First-principles data

compound; case; theory; remark; result
amorphous Si3N4 with 4.3 NH2 and 4.3 NH per nm²; "reaction [C5H9O2]* + HfCl4 → Cl* + [C5H9O2]HfCl3 at a full inhibitor layer of pivalic acid (bound by tBuCOOH + NH2* → C5H9O2* + NH3; 3.4 per nm²), less one molecule per cell,, 1.16 nm² cell, gas at 10 Pa"; transition-state theory on optB88-vdW//r2SCAN+rVV10; "not checked against measurements; an unconfirmed saddle; its edge-sharing tetrahedra may be unusually reactive; one patch of a glass that a learned potential made; the slab has a lower form; with estimated vibrations"; "log10 of the net rate per site in s⁻¹, ignoring competing reactions (150 °C) -9.0; log10 of the net rate per site in s⁻¹, ignoring competing reactions (250 °C) -6.5; log10 of the net rate per site in s⁻¹, ignoring competing reactions (350 °C) -5.7"
amorphous SiO2 surface bearing 4.1 OH groups per nm²; reaction OH* + PhCOOH → C7H5O2* + H2O (PhCOOH = benzoic acid), 1.45 nm² cell, gas at 10 Pa; transition-state theory on ωB97M-V//r2SCAN+rVV10; "r2SCAN+rVV10 missed its lab check on sticking probabilities; an unconfirmed saddle; one patch of a glass that a learned potential made; the slab has a lower form; with estimated vibrations"; "log10 of the net rate per site in s⁻¹, ignoring competing reactions (150 °C) -0.2; log10 of the net rate per site in s⁻¹, ignoring competing reactions (250 °C) 0.5; log10 of the net rate per site in s⁻¹, ignoring competing reactions (350 °C) 0.3; log10 of the net rate per site in s⁻¹, ignoring competing reactions (450 °C) 0.2"
amorphous Al2O3 surface bearing 7.2 OH groups per nm²; reaction SiHCl3 → SiHCl2* + Cl*, 1.11 nm² cell, gas at 10 Pa; transition-state theory on rev-vdW-DF2//r2SCAN+rVV10; "this method missed its lab check on sticking probabilities; a product has no bond to the surface, and might desorb; includes a surface proton's move; one patch of a glass that a learned potential made; other bonds change too; the product can fall back, so it assumes a further step that takes 1 s; the slab has a lower form; with estimated vibrations"; "log10 of the net rate per site in s⁻¹, ignoring competing reactions (150 °C) -4.1; log10 of the net rate per site in s⁻¹, ignoring competing reactions (250 °C) -5.9; log10 of the net rate per site in s⁻¹, ignoring competing reactions (350 °C) -7.2; log10 of the net rate per site in s⁻¹, ignoring competing reactions (450 °C) -8.1"
clean Ru(0001); "reaction APTES → C9H22NO3Si* + H* (by C-H scission; APTES = (3-aminopropyl)triethoxysilane), 1.01 nm² cell, gas at 10 Pa"; transition-state theory on rev-vdW-DF2//r2SCAN+rVV10; "this method missed its lab check on sticking probabilities; crowded by its periodic images; with estimated vibrations"; "log10 of the net rate per site in s⁻¹, ignoring competing reactions (150 °C) 4.2; log10 of the net rate per site in s⁻¹, ignoring competing reactions (250 °C) 4.2; log10 of the net rate per site in s⁻¹, ignoring competing reactions (350 °C) 4.2; log10 of the net rate per site in s⁻¹, ignoring competing reactions (450 °C) 4.1"
amorphous HfO2 with 6.7 OH per nm²; "reaction C2H5S* + H* → EtSH at a full inhibitor layer of ethanethiol (bound by EtSH + OH* → C2H5S* + H2O; 3.3 per nm²), 1.19 nm² cell"; transition-state theory on HSE06-D3(BJ)//r2SCAN+rVV10; "r2SCAN+rVV10 missed its lab check on layers' densities and losses; one patch of a glass that a learned potential made; the reference surface relaxed to a lower form"; "log10 of the net rate per site in s⁻¹, ignoring competing reactions (150 °C) -10.3; log10 of the net rate per site in s⁻¹, ignoring competing reactions (250 °C) -4.9; log10 of the net rate per site in s⁻¹, ignoring competing reactions (350 °C) -1.3; log10 of the net rate per site in s⁻¹, ignoring competing reactions (450 °C) 1.3"
clean W(110); "reaction HfCp2Me2 → Hf(C5H5)2Me* + Me* (HfCp2Me2 = bis(cyclopentadienyl)dimethylhafnium) at a full inhibitor layer of trimethoxy(propyl)silane (bound by Si(nPr)(OMe)3 → SiC5H13O2* + CH2O* + ½ H2; 2.0 per nm²), less one molecule per cell,, 1.48 nm² cell, gas at 10 Pa"; transition-state theory on optB88-vdW//r2SCAN+rVV10; "not checked against measurements; from a constrained structure, not a true saddle; the product can fall back, so it assumes a further step that takes 1 s; the reference layer relaxed to a lower form; the true top may be higher; with estimated vibrations"; "log10 of the net rate per site in s⁻¹, ignoring competing reactions (150 °C) -10.7; log10 of the net rate per site in s⁻¹, ignoring competing reactions (250 °C) -8.8; log10 of the net rate per site in s⁻¹, ignoring competing reactions (350 °C) -9.7"